First-principles data

Crystal & Symmetry & System & Theory & Remark & Result \\
\hline
orthorhombic ZnMgS$_2$ & Cmmm, no. 65 & - & ensemble Monte Carlo (on r2SCAN's valleys corrected by HSE06) & - & electron ⟨v⟩ over the first 50 nm travelled at F = 100 kV/cm 1.57 10⁷ cm/s; electron drift velocity at 100 kV/cm 1.71 10⁷ cm/s \\
tetragonal SnMgCu$_2$S$_4$ & I$\bar{4}$2m, no. 121 & - & ensemble Monte Carlo (on r2SCAN's valleys corrected by HSE06) & - & electron ⟨v⟩ over the first 50 nm travelled at F = 100 kV/cm 1.98 10⁷ cm/s; electron drift velocity at 100 kV/cm 1.03 10⁷ cm/s \\
MgZnTe2 & R3m & bands: hse06, direction: fastest, kelvin: 300, field: 100, length: 50 & ensemble Monte Carlo (on r2SCAN's valleys corrected by HSE06) & - & electron ⟨v⟩ over the first 50 nm travelled at F = 100 kV/cm 3.21 10⁷ cm/s; longitudinal electron mobility (∥ E, Monte Carlo) 900 cm²/Vs \\
rhombohedral Zn$_2$TeSe & R3m, no. 160 & - & ensemble Monte Carlo (on r2SCAN's valleys corrected by HSE06) & - & electron ⟨v⟩ over the first 50 nm travelled at F = 100 kV/cm 3.28 10⁷ cm/s; electron drift velocity at 100 kV/cm 0.77 10⁷ cm/s \\
tetragonal Ga$_3$Cu$_2$AsSe$_2$S$_2$ & I$\bar{4}$m2, no. 119 & bands: hse06, direction: fastest, kelvin: 300, field: 100, length: 50 & ensemble Monte Carlo (on r2SCAN's valleys corrected by HSE06) & - & electron ⟨v⟩ over the first 50 nm travelled at F = 100 kV/cm 3.57 10⁷ cm/s; longitudinal electron mobility (∥ E, Monte Carlo) 2400 cm²/Vs \\
rhombohedral AlInMgS$_4$ & R3m, no. 160 & bands: hse06, direction: fastest, kelvin: 300, field: 100, length: 50 & ensemble Monte Carlo (on r2SCAN's valleys corrected by HSE06) & - & electron ⟨v⟩ over the first 50 nm travelled at F = 100 kV/cm 1.32 10⁷ cm/s; longitudinal electron mobility (∥ E, Monte Carlo) 220 cm²/Vs \\
tetragonal CuLaOS & P4/nmm, no. 129 & bands: hse06, direction: fastest, kelvin: 300, field: 100, length: 50, mass: 0.2 & ensemble Monte Carlo (on r2SCAN's valleys corrected by HSE06, with an input set by hand) & with an input chosen by hand & electron ⟨v⟩ over the first 50 nm travelled at F = 100 kV/cm 1.30 10⁷ cm/s; longitudinal electron mobility (∥ E, Monte Carlo) 200 cm²/Vs \\
In4AsP3 & P63mc & bands: hse06, direction: fastest, kelvin: 300, field: 100, length: 50 & ensemble Monte Carlo (on r2SCAN's valleys corrected by HSE06) & - & electron ⟨v⟩ over the first 50 nm travelled at F = 100 kV/cm 5.70 10⁷ cm/s; longitudinal electron mobility (∥ E, Monte Carlo) 5900 cm²/Vs \\
HgZnS2 & I-42d & bands: hse06, direction: fastest, kelvin: 300, field: 100, length: 50 & ensemble Monte Carlo (on r2SCAN's valleys corrected by HSE06) & - & electron ⟨v⟩ over the first 50 nm travelled at F = 100 kV/cm 2.76 10⁷ cm/s; longitudinal electron mobility (∥ E, Monte Carlo) 550 cm²/Vs \\
MgIn2S4 & Imma & bands: hse06, direction: fastest, kelvin: 300, field: 100, length: 50, mass: 0.22, screening: 0.124 & ensemble Monte Carlo (on r2SCAN's valleys corrected by HSE06, with an input set by hand) & with an input chosen by hand & electron ⟨v⟩ over the first 50 nm travelled at F = 100 kV/cm 1.12 10⁷ cm/s; longitudinal electron mobility (∥ E, Monte Carlo) 170 cm²/Vs \\
rhombohedral MgLi$_2$Se$_2$ & R3m, no. 160 & bands: hse06, direction: fastest, kelvin: 300, field: 100, length: 50 & ensemble Monte Carlo (on r2SCAN's valleys corrected by HSE06) & - & electron ⟨v⟩ over the first 50 nm travelled at F = 100 kV/cm 1.15 10⁷ cm/s; longitudinal electron mobility (∥ E, Monte Carlo) 170 cm²/Vs \\
monoclinic In$_2$CuAgS$_4$ & Pc, no. 7 & bands: hse06, direction: fastest, kelvin: 300, field: 100, length: 50 & ensemble Monte Carlo (on r2SCAN's valleys corrected by HSE06) & - & electron ⟨v⟩ over the first 50 nm travelled at F = 100 kV/cm 3.35 10⁷ cm/s; longitudinal electron mobility (∥ E, Monte Carlo) 1300 cm²/Vs \\
tetragonal InLi$_3$P$_2$ & I$\bar{4}$2d, no. 122 & - & ensemble Monte Carlo (on r2SCAN's valleys corrected by HSE06) & - & electron ⟨v⟩ over the first 50 nm travelled at F = 100 kV/cm 1.11 10⁷ cm/s; electron drift velocity at 100 kV/cm 1.15 10⁷ cm/s \\
Cd4ZnS5 & I-4 & bands: hse06, direction: fastest, kelvin: 300, field: 100, length: 50 & ensemble Monte Carlo (on r2SCAN's valleys corrected by HSE06) & - & electron ⟨v⟩ over the first 50 nm travelled at F = 100 kV/cm 2.42 10⁷ cm/s; longitudinal electron mobility (∥ E, Monte Carlo) 540 cm²/Vs \\
trigonal GaCd$_2$AsS$_2$ & P3m1, no. 156 & - & ensemble Monte Carlo (on r2SCAN's valleys corrected by HSE06) & - & electron ⟨v⟩ over the first 50 nm travelled at F = 100 kV/cm 4.20 10⁷ cm/s; electron drift velocity at 100 kV/cm 1.06 10⁷ cm/s \\